Ca3Al11 (space group Immm) | DFT (r2SCAN) | nearest neighbours (Al–Al): 2.62 Å | nearest neighbours (Ca–Al): 3.18 Å
Ba4Pt9In13 (space group P-6m2) | DFT (r2SCAN) | nearest neighbours (Pt–In): 2.70 Å | nearest neighbours (Ba–In): 3.54 Å | nearest neighbours (Ba–Pt): 3.55 Å
CsAgYCl6 (space group C2) | r2SCAN+rVV10 | nearest neighbours (Ag–Cl): 2.46 Å | nearest neighbours (Y–Cl): 2.57 Å | nearest neighbours (Cs–Cl): 3.41 Å
CuZnP2O7 (space group P-1) | DFT (r2SCAN) | nearest neighbours (P–O): 1.50 Å | nearest neighbours (Cu–O): 1.89 Å | nearest neighbours (Zn–O): 1.97 Å
Ba3Ca2Ag2 (space group C2/m) | DFT (r2SCAN) | nearest neighbours (Ca–Ag): 3.10 Å | nearest neighbours (Ba–Ag): 3.46 Å
Cs3TaTe2S2 (space group Fmm2) | r2SCAN+rVV10 | nearest neighbours (Ta–S): 2.24 Å | nearest neighbours (Ta–Te): 2.65 Å | nearest neighbours (Cs–S): 3.44 Å
BaSr3In2 (space group Pmc21) | DFT (r2SCAN) | nearest neighbours (Sr–In): 3.39 Å | nearest neighbours (Ba–In): 3.66 Å
BiSbSeBr (space group R-3m) | r2SCAN+rVV10 | nearest neighbours (Bi–Se): 2.84 Å | nearest neighbours (Sb–Sb): 2.87 Å | nearest neighbours (Bi–Br): 3.06 Å
Ag2PuS3 (space group Immm) | DFT (r2SCAN) | nearest neighbours (Ag–S): 2.70 Å | nearest neighbours (Pu–S): 2.70 Å
KScCrBr6 (space group C2/c) | r2SCAN+U+rVV10 | nearest neighbours (Cr–Br): 2.56 Å | nearest neighbours (Sc–Br): 2.58 Å | nearest neighbours (K–Br): 3.20 Å
K2OsBr2Cl4 (space group C2/m) | r2SCAN+rVV10 | nearest neighbours (Os–Cl): 2.32 Å | nearest neighbours (Os–Br): 2.51 Å | nearest neighbours (K–Cl): 3.26 Å
Sr5Ge2Te2 (space group Cmce) | r2SCAN+rVV10 | nearest neighbours (Ge–Ge): 2.74 Å | nearest neighbours (Sr–Ge): 3.25 Å | nearest neighbours (Sr–Te): 3.36 Å
Sc2HfTaC4 (space group P2/m) | DFT (r2SCAN) | nearest neighbours (Ta–C): 2.23 Å | nearest neighbours (Hf–C): 2.28 Å | nearest neighbours (Sc–C): 2.31 Å
MnPt8 (space group Immm) | DFT (r2SCAN) | nearest neighbours (Pt–Pt): 2.72 Å | nearest neighbours (Mn–Pt): 2.73 Å
Cs2LaUS4 (space group P2/m) | r2SCAN+rVV10 | nearest neighbours (U–S): 2.85 Å | nearest neighbours (La–S): 2.90 Å | nearest neighbours (Cs–S): 3.48 Å
Pd2CuSi4 (space group R-3m) | DFT (r2SCAN) | nearest neighbours (Cu–Si): 2.43 Å | nearest neighbours (Pd–Si): 2.45 Å